DFT results

We ran AM05 on TiSnSi<sub>8</sub>C<sub>10</sub> (No. 6) (remark: doubtful: it includes the strain energy of another functional's geometry) and found that its energy of mixing from SnSi4C5 and TiSi4C5 in the R3m structure is -12.27 meV/atom.